Calculated properties

FeNi5 [P4/mmm], (110) surface, 6.9 Å film by r2SCAN => work function Φ 4.78 eV
(0001)-oriented hexagonal Ag$_3$Zn$_3$In surface [P6$_3$/m], slab thickness = 7.0 Å by HSE12s => work function Φ 4.41 eV
(0001)-oriented hexagonal Mg$_3$ZnAl$_3$ surface [P6$_3$/m], slab thickness = 11.7 Å by PBEsol => work function Φ 3.80 eV
(110)-oriented cubic MgYPdAu surface [F$\bar{4}$3m], slab thickness = 11.9 Å by optB86b-vdW => work function Φ 3.57 eV
(100)-oriented tetragonal Mg$_8$Bi surface [I4/mmm], slab thickness = 9.7 Å by r²SCAN+SOC => work function Φ 3.58 eV
(11$\bar{2}$0)-oriented hexagonal TaNb$_3$C$_2$N$_2$ surface [P$\bar{6}$m2], slab thickness = 4.5 Å by r2SCAN => work function Φ 4.04 eV
Ti2NbAl3 [Cmmm], (010) surface, 11.9 Å film by PBEsol => work function Φ 4.04 eV
(001)-oriented tetragonal NbMo$_2$ surface [I4/mmm], slab thickness = 4.8 Å by r2SCAN => work function Φ 3.60 eV
(010)-oriented orthorhombic CaNiAl surface [Pbcm], slab thickness = 11.2 Å by PBEsol => work function Φ 3.18 eV
(110)-oriented cubic MgPdAuZn surface [F$\bar{4}$3m], slab thickness = 6.6 Å by HSE06 => work function Φ 4.31 eV
(001)-oriented orthorhombic MnCo$_2$ surface [Cmcm], slab thickness = 9.7 Å by PBEsol (remark: doubtful) => work function Φ 5.25 eV
(110)-oriented orthorhombic Ag$_2$Cu$_3$Al$_8$ surface [Cmmm], slab thickness = 20.5 Å by AM05 => work function Φ 4.15 eV
YbMgSn [P-62m], (10-10) surface, 19.5 Å film by HSEsol => work function Φ 3.27 eV
LaPdGe2Si, (100) film, about 11 Å thick (on the ordered crystal's own axes), with Y for the outermost La by vdW-DF2 => work function Φ 4.45 eV
(001)-oriented monoclinic IrSnSe surface [P2$_1$/c], slab thickness = 8.9 Å by r2SCAN => work function Φ 4.81 eV
(100)-oriented tetragonal LaScPt$_2$Zn surface [I$\bar{4}$m2], slab thickness = 4.1 Å by HSE06 => work function Φ 3.28 eV
Ba2MgSn6 [P-3m1], (11-20) surface, 6.9 Å film by vdW-DF => work function Φ 3.51 eV
(110)-oriented tetragonal CrRu$_5$Al$_4$ surface [P4/mmm], slab thickness = 4.2 Å by r2SCAN (remark: doubtful) => work function Φ 4.59 eV
LuZnSn$_2$, (100)-oriented slab, around 8 Å in thickness by HSE06 => work function Φ 3.94 eV
(110)-oriented orthorhombic AgCu$_6$ surface [Immm], slab thickness = 6.3 Å by PBEsol => work function Φ 4.86 eV
(10$\bar{1}$0)-oriented hexagonal UPdSn surface [P6$_3$/mmc], slab thickness = 8.5 Å by r2SCAN => work function Φ 4.63 eV
PtSSe, bromine-on-selenium substitution in a sheet, 1/12 substitution by PBEsol (remark: doubtful) => work function Φ 4.95 eV
Sr2CuSi [R3m], (11-20) surface, 8.3 Å film by PBEsol => work function Φ 2.86 eV
MgScNi, (001) film, about 8 Å thick (on the ordered crystal's own axes), with Cd for the outermost Mg by PBEsol => work function Φ 3.74 eV
(110)-oriented tetragonal Y$_2$PdAg surface [P4/mmm], slab thickness = 14.9 Å by HISS => work function Φ 3.17 eV
(100)-oriented tetragonal RuZn$_3$ surface [I4/mmm], slab thickness = 5.6 Å by LDA => work function Φ 4.30 eV
(110)-oriented tetragonal AuAg$_4$Zn$_4$ surface [I4/mmm], slab thickness = 12.4 Å by PBEsol => work function Φ 4.47 eV
monoclinic Zr$_4$Se$_3$Te$_5$ [Pm], ultrathin sheet, 1 layer thick by r²SCAN+SOC => work function Φ 4.95 eV
(100)-oriented orthorhombic LaIrZn surface [Pnma], slab thickness = 10.6 Å by r²SCAN+SOC => work function Φ 4.01 eV
(110)-oriented tetragonal W$_2$IrPt surface [P4/mmm], slab thickness = 7.7 Å by PBEsol => work function Φ 4.84 eV
(110)-oriented cubic IrPdCuGa surface [F$\bar{4}$3m], slab thickness = 8.4 Å by HSE06 => work function Φ 4.98 eV
Mg4In3 [P63/m], (0001) surface, 5.3 Å film by PBEsol => work function Φ 3.90 eV